Calculated properties

Crystal & Space group & System & Theory & Remark & Result & experiment \\
\hline
Rb2KB2Ta3O12 & Amm2, No. 38 & - & LDA & doubtful: it includes the strain energy of another functional's geometry & energy of mixing ΔE_mix (reference states: K3B2Ta3O12 and Rb3B2Ta3O12, both in space group P-62m) 0.375 meV per atom & - \\
ordered Ga0.2Al0.8P & R3m, No. 160 & (11-20) surface, 7.7 Å film & HSE03 & - & ionisation energy 6.06 eV & - \\
ordered Hf0.75Zr0.25N & P4/mmm, No. 123 & point defect B_{N} (next to 2 Hf and 4 Zr), 1 in 16 & PBEsol & - & density of states N(E) averaged over approximately E_F ± 0.4 eV 0.285 states/eV per atom & - \\
δ-AuSn & - & point defect Al_{Sn}, 6.25% Al & PBEsol & - & density of states N(E) averaged over approximately E_F ± 0.4 eV 0.308 states/eV per atom & - \\
Ti9WGe6 & Amm2, No. 38 & neutral point defect Vac_{Ge} (site 4 of 4), 32-atom cell & PBE & - & density of states N(E) averaged over approximately E_F ± 0.4 eV 0.834 states/eV per atom & - \\
vacancy-ordered double perovskite Cs2PtCl6 & - & neutral point defect Vac_{Cs}, 36-atom cell & r2SCAN & doubtful: the moment doesn't fit the electron count, so bands are partly filled on this k-mesh & cell spin magnetic moment 0.866 Bohr magnetons; largest local magnetic moment (spin contribution) 0.076 Bohr magnetons & - \\
Mn2AuAl & Pmmm & (110) surface, 4.5 Å film & PBEsol & - & WF 4.62 eV & - \\
WSSe & P-3m1, No. 164 & two-dimensional structure, 4 layers & vdW-DF-cx & - & electron affinity 3.75 eV & - \\
phenacite-type Ge3N4 & - & (0001) surface, 6.2 Å film & r2SCAN & doubtful: it includes the strain energy of another functional's geometry & surface energy 2.19 J m⁻² & - \\
Sr3InN3 & P6_3/m, No. 176 & - & B3LYP & - & calculated energy band gap 1.73 eV & - \\
Ru2PtNi & P3m1, No. 156 & (11-20) surface, 5.4 Å film & PBEsol & - & WF 4.77 eV & - \\
Cd6S3TeSe2 & P31m, No. 157 & - & r2SCAN & doubtful: it includes the strain energy of another functional's geometry & ΔH_f -0.72 eV/atom & - \\
NaLuS2 & R-3m, No. 166 & - & HSE06@PBE & - & calculated largest E_g near the Fermi energy 3.352 eV; calculated E_LUMO − E_HOMO 3.352 eV & - \\
α-TeO2 & - & neutral point defect O_{i}, 24-atom cell, Te-rich & SevenNet-l3i5 (machine-learned potential) & - & E_form 2.74 eV & - \\
KMo3Se3 & P6_3/m, No. 176 & point defect S_{Se}, 1 in 12 & r2SCAN & - & cell length a 9.170 Å; c-axis lattice parameter 4.486 Å; doped-site bond distance d_avg, averaged over the 4 nearest neighbours 2.547 Å; relative change in volume per atom -0.619 % & - \\
orthorhombic PtSi & Pnma & (010) surface, 7.2 Å film & optB88-vdW & - & WF 5.12 eV & PtSi (Pnma): work function 4.97 eV \\
zincblende Si0.5Ge0.5 & - & (110) surface, 4.0 Å film, hydrogen-capped & GLLB-SC & - & calculated lowest direct band-gap energy E_dir 3.248 eV & - \\
ordered Al0.75Ga0.25As & P-43m, No. 215 & - & GFN1-xTB (tight binding) & - & Hill shear modulus 28.26 GPa; Young's modulus (Voigt–Reuss–Hill average) 73.98 GPa; energy of mixing ΔE_mix (reference states: GaAs and AlAs, both in space group F-43m) -22.50 meV per atom; VRH Poisson's ratio 0.309; empirical Vickers hardness estimate 4.267 GPa; polycrystalline longitudinal sound velocity 4.931 km s⁻¹ & - \\
HfSiO4 & P2 & - & PBEsol & - & calculated energy band gap 4.67 eV & HfSiO4 (amorphous): band gap 6.0 eV \\
PdTeSe & P2_1/c, No. 14 & (010) surface, 9.6 Å film & PBE & - & calculated energy band gap 0.00 eV & - \\
HfZr2TiO8 & P-42m, No. 111 & substitutional vanadium impurity at the Zr site, 1 in 4 & PBEsol & doubtful & substitution energy 4.11 eV & - \\
NbW3Se8 & P-6m2, No. 187 & neutral point defect W_{Se} (site 2 of 4), 36-atom cell & optB88-vdW & - & density of states N(E) averaged over approximately E_F ± 0.4 eV 0.327 states/eV per atom & - \\
CaCN2 & R-3m, No. 166 & neutral point defect Vac_{Ca}, 32-atom cell & PBE & - & average outward relaxation of the first-neighbor shell around the defect 0.257 Å; largest displacement of a host atom 0.265 Å & - \\
ZrPtSi & F-43m, No. 216 & (110) surface, 4.3 Å film & PET-OMAD-S (machine-learned potential) & - & surface energy 1.99 J m⁻² & - \\